{"compound": "PrRhSn", "space_group": "P-62m", "method": "r2SCAN", "298 K rms displacement ⟨u_c²⟩^(1/2) of praseodymium atoms [Å]": 0.087, "rms thermal displacement of Pr atoms normal to the c axis at 298 K [Å]": 0.087, "298 K rms displacement ⟨u_c²⟩^(1/2) of rhodium atoms [Å]": 0.086, "rms thermal displacement of Rh atoms normal to the c axis at 298 K [Å]": 0.093, "298 K rms displacement ⟨u_c²⟩^(1/2) of tin atoms [Å]": 0.078, "rms thermal displacement of Sn atoms normal to the c axis at 298 K [Å]": 0.084}
{"compound": "KNaThF₆", "space_group": "P3̄", "method": "r2SCAN", "298 K rms displacement ⟨u_c²⟩^(1/2) of fluorine atoms [Å]": 0.121, "rms thermal displacement of F atoms normal to the c axis at 298 K [Å]": 0.119}
{"compound": "MgFeScO₄", "space_group": "Imma", "method": "r2SCAN+U", "rms displacement u_rms of Sc along [100] at T = 298 K [Å]": 0.069, "rms displacement of Sc along the b axis at 298 K [Å]": 0.057, "298 K rms displacement ⟨u_c²⟩^(1/2) of scandium atoms [Å]": 0.065, "rms displacement u_rms of O along [100] at T = 298 K [Å]": 0.070, "rms displacement of O along the b axis at 298 K [Å]": 0.070, "298 K rms displacement ⟨u_c²⟩^(1/2) of oxygen atoms [Å]": 0.071}
{"compound": "Ag₂PdPt₃S₈", "space_group": "P2/m", "method": "r2SCAN", "rms displacement u_rms of Pt along [100] at T = 298 K [Å]": 0.078, "rms displacement of Pt along the b axis at 298 K [Å]": 0.070, "298 K rms displacement ⟨u_c²⟩^(1/2) of platinum atoms [Å]": 0.073, "rms displacement u_rms of S along [100] at T = 298 K [Å]": 0.089, "rms displacement of S along the b axis at 298 K [Å]": 0.081, "298 K rms displacement ⟨u_c²⟩^(1/2) of sulfur atoms [Å]": 0.088}
{"compound": "BaSr5S6", "space_group": "C2/m", "method": "r2SCAN+rVV10", "rms displacement u_rms of S along [100] at T = 298 K [Å]": 0.095, "rms displacement of S along the b axis at 298 K [Å]": 0.095, "298 K rms displacement ⟨u_c²⟩^(1/2) of sulfur atoms [Å]": 0.095}
{"compound": "CaY4Si3O13", "space_group": "P63", "method": "r2SCAN", "298 K rms displacement ⟨u_c²⟩^(1/2) of oxygen atoms [Å]": 0.092, "rms thermal displacement of O atoms normal to the c axis at 298 K [Å]": 0.094}
{"compound": "CoCrS₃", "space_group": "P2₁/m", "method": "r2SCAN", "rms displacement u_rms of Co along [100] at T = 298 K [Å]": 0.063, "rms displacement of Co along the b axis at 298 K [Å]": 0.062, "298 K rms displacement ⟨u_c²⟩^(1/2) of cobalt atoms [Å]": 0.072, "rms displacement u_rms of Cr along [100] at T = 298 K [Å]": 0.084, "rms displacement of Cr along the b axis at 298 K [Å]": 0.074, "298 K rms displacement ⟨u_c²⟩^(1/2) of chromium atoms [Å]": 0.077}
{"compound": "Zr₄N₃", "space_group": "C2/m", "method": "r2SCAN", "rms displacement u_rms of Zr along [100] at T = 298 K [Å]": 0.056, "rms displacement of Zr along the b axis at 298 K [Å]": 0.056, "298 K rms displacement ⟨u_c²⟩^(1/2) of zirconium atoms [Å]": 0.056, "rms displacement u_rms of N along [100] at T = 298 K [Å]": 0.065, "rms displacement of N along the b axis at 298 K [Å]": 0.063, "298 K rms displacement ⟨u_c²⟩^(1/2) of nitrogen atoms [Å]": 0.065}
{"compound": "Cu₂CoO₃", "space_group": "Pmmn", "method": "r2SCAN+U", "rms displacement u_rms of O along [100] at T = 298 K [Å]": 0.073, "rms displacement of O along the b axis at 298 K [Å]": 0.085, "298 K rms displacement ⟨u_c²⟩^(1/2) of oxygen atoms [Å]": 0.098}
{"compound": "Cu₂Mg(PO₄)₂", "space_group": "P1", "method": "r2SCAN", "rms displacement u_rms of P along [100] at T = 298 K [Å]": 0.066, "rms displacement of P along the b axis at 298 K [Å]": 0.071, "298 K rms displacement ⟨u_c²⟩^(1/2) of phosphorus atoms [Å]": 0.066, "rms displacement u_rms of O along [100] at T = 298 K [Å]": 0.086, "rms displacement of O along the b axis at 298 K [Å]": 0.089, "298 K rms displacement ⟨u_c²⟩^(1/2) of oxygen atoms [Å]": 0.088}
{"compound": "Li₅ReO₆", "space_group": "C2/m", "method": "r2SCAN", "rms displacement u_rms of Li along [100] at T = 298 K [Å]": 0.126, "rms displacement of Li along the b axis at 298 K [Å]": 0.112, "298 K rms displacement ⟨u_c²⟩^(1/2) of lithium atoms [Å]": 0.126, "rms displacement u_rms of Re along [100] at T = 298 K [Å]": 0.059, "rms displacement of Re along the b axis at 298 K [Å]": 0.058, "298 K rms displacement ⟨u_c²⟩^(1/2) of rhenium atoms [Å]": 0.061}
{"compound": "NiScF₅", "space_group": "C2/c", "method": "r2SCAN+U", "rms displacement u_rms of Ni along [100] at T = 298 K [Å]": 0.069, "rms displacement of Ni along the b axis at 298 K [Å]": 0.075, "298 K rms displacement ⟨u_c²⟩^(1/2) of nickel atoms [Å]": 0.074, "rms displacement u_rms of Sc along [100] at T = 298 K [Å]": 0.069, "rms displacement of Sc along the b axis at 298 K [Å]": 0.076, "298 K rms displacement ⟨u_c²⟩^(1/2) of scandium atoms [Å]": 0.085}
{"compound": "6H-CaAlSi", "method": "r2SCAN", "298 K rms displacement ⟨u_c²⟩^(1/2) of calcium atoms [Å]": 0.095, "rms thermal displacement of Ca atoms normal to the c axis at 298 K [Å]": 0.105, "298 K rms displacement ⟨u_c²⟩^(1/2) of aluminum atoms [Å]": 0.200, "rms thermal displacement of Al atoms normal to the c axis at 298 K [Å]": 0.079, "298 K rms displacement ⟨u_c²⟩^(1/2) of silicon atoms [Å]": 0.130, "rms thermal displacement of Si atoms normal to the c axis at 298 K [Å]": 0.078}
{"compound": "BaLa2MnS5", "space_group": "I4/mcm", "method": "r2SCAN", "298 K rms displacement ⟨u_c²⟩^(1/2) of barium atoms [Å]": 0.122, "rms thermal displacement of Ba atoms normal to the c axis at 298 K [Å]": 0.113, "298 K rms displacement ⟨u_c²⟩^(1/2) of lanthanum atoms [Å]": 0.095, "rms thermal displacement of La atoms normal to the c axis at 298 K [Å]": 0.087, "298 K rms displacement ⟨u_c²⟩^(1/2) of manganese atoms [Å]": 0.080, "rms thermal displacement of Mn atoms normal to the c axis at 298 K [Å]": 0.101}
{"compound": "Fe₄O₃F₅", "space_group": "Cmcm", "method": "r2SCAN+U", "rms displacement u_rms of Fe along [100] at T = 298 K [Å]": 0.077, "rms displacement of Fe along the b axis at 298 K [Å]": 0.071, "298 K rms displacement ⟨u_c²⟩^(1/2) of iron atoms [Å]": 0.070, "rms displacement u_rms of O along [100] at T = 298 K [Å]": 0.103, "rms displacement of O along the b axis at 298 K [Å]": 0.068, "298 K rms displacement ⟨u_c²⟩^(1/2) of oxygen atoms [Å]": 0.074}
{"compound": "BaSbSe2F", "space_group": "P-1", "method": "r2SCAN+rVV10", "rms displacement u_rms of Ba along [100] at T = 298 K [Å]": 0.096, "rms displacement of Ba along the b axis at 298 K [Å]": 0.098, "298 K rms displacement ⟨u_c²⟩^(1/2) of barium atoms [Å]": 0.128, "rms displacement u_rms of Sb along [100] at T = 298 K [Å]": 0.128, "rms displacement of Sb along the b axis at 298 K [Å]": 0.135, "298 K rms displacement ⟨u_c²⟩^(1/2) of antimony atoms [Å]": 0.132}